Simulation summary

DFT-r2SCAN predicts that Ag1 F6 Rb1 Ru1 [P312] has a mean spins with what they induce (Ru) of 2 μB. r²SCAN+U predicts that As2 Cr1 La1 O8 [P3̄m1] has a mean spins with what they induce (Cr) of 3 μB. DFT-r2SCAN gives Sr2FeOsO6 [Fm-3m] a mean spins with what they induce (Fe) of 4.64 μB and a mean spins with what they induce (Os) of 2.58 μB. r²SCAN+U gives Ag1 F5 Ni1 [C2/c] a mean spins with what they induce (Ni) of 2 μB. r²SCAN+U gives SrMn2CrF8 [Cmmm] a mean spins with what they induce (Mn) of 5 μB and a mean spins with what they induce (Cr) of 4 μB. r²SCAN+rVV10 predicts that C₁₀H₈CuN₂O₆V₂ [P1̄] has a mean spins with what they induce (Cu) of 1 μB. DFT-r2SCAN predicts that Ca2CuIrO6 [P-1] has a mean spins with what they induce (Cu) of 0.80 μB and a mean spins with what they induce (Ir) of 2.63 μB. DFT-r2SCAN predicts that Ag2 Ca1 F8 Zn1 [P1̄] has a mean spins with what they induce (Ag) of 1 μB. r²SCAN+U+rVV10 gives Cl4 Cs2 F2 W1 [C2/m] a mean spins with what they induce (W) of 2 μB. r²SCAN+rVV10 predicts that C₂₀H₁₂MnN₂O₄ [C2/c] has a mean spins with what they induce (Mn) of 5 μB. r²SCAN+U+rVV10 gives Cl6 Rb1 Sn1 V1 [P312] a mean spins with what they induce (V) of 2 μB. DFT-r2SCAN gives O6 Pt1 Sr2 Zn1 [C2/m] a mean spins with what they induce (Pt) of 1.99 μB. r²SCAN+U+rVV10 predicts that CsYMnCl6 [P312] has a mean spins with what they induce (Mn) of 5 μB. DFT-r2SCAN gives Mn2 O7 Pt2 [Fd3̄m] a mean spins with what they induce (Mn) of 3.99 μB. r²SCAN+U gives Ce1 Na2 O4 V1 [P2/m] a mean spins with what they induce (V) of 3 μB. DFT-r2SCAN gives B3 Gd1 Li6 O9 [P2₁/c] a mean spins with what they induce (Gd) of 7 μB. DFT-r2SCAN gives Ba3 Ca1 O9 Os2 [P3̄m1] a mean spins with what they induce (Os) of 2.46 μB. DFT-r2SCAN predicts that Fe1 N1 Zr3 [Cmcm] has a mean spins with what they induce (Fe) of 1.24 μB. r²SCAN+U predicts that Cd1 O4 V2 [I4₁/a] has a mean spins with what they induce (V) of 2 μB. DFT-r2SCAN gives Nb1 O6 Sc1 Ta1 [P4₂nm] a mean spins with what they induce (Nb) of 1 μB. DFT-r2SCAN predicts that O6 Pt1 Sr2 Y1 [Fm3̄m] has a mean spins with what they induce (Pt) of 0.93 μB. r²SCAN+U predicts that Ag2 Au1 Cl8 Mn1 [P1̄] has a mean spins with what they induce (Mn) of 4 μB. r²SCAN+U predicts that Mn1 O6 Sn1 Sr2 [Fm3̄m] has a mean spins with what they induce (Mn) of 3 μB. DFT-r2SCAN gives CaRhRuO6 [P-31c] a mean spins with what they induce (Rh) of 1.08 μB and a mean spins with what they induce (Ru) of 2.03 μB. DFT-r2SCAN predicts that Fe1 Mn3 S4 [P4̄3m] has a mean spins with what they induce (Mn) of 4.57 μB and a mean spins with what they induce (Fe) of 3.57 μB. r²SCAN+U predicts that Ag1 F6 Fe1 Ni1 [P3̄1c] has a mean spins with what they induce (Ni) of 2 μB and a mean spins with what they induce (Fe) of 5 μB. r²SCAN+U gives Bi2 Mn1 Ni1 O6 [R3] a mean spins with what they induce (Ni) of 2 μB and a mean spins with what they induce (Mn) of 3 μB. r²SCAN+U gives NiFeO(PO4) [Pnma] a mean spins with what they induce (Ni) of 2 μB and a mean spins with what they induce (Fe) of 5 μB. r²SCAN+U gives Tm2Mn2O7 [Fd-3m] a mean spins with what they induce (Mn) of 3 μB. r²SCAN+U gives CaMn(SO4)2 [C2/m] a mean spins with what they induce (Mn) of 5 μB. r²SCAN+U predicts that Cu1 La4 O12 Rh2 Zn1 [P1̄] has a mean spins with what they induce (Cu) of 1 μB. DFT-r2SCAN predicts that Li4 O6 Os1 Y1 [C2] has a mean spins with what they induce (Os) of 3 μB.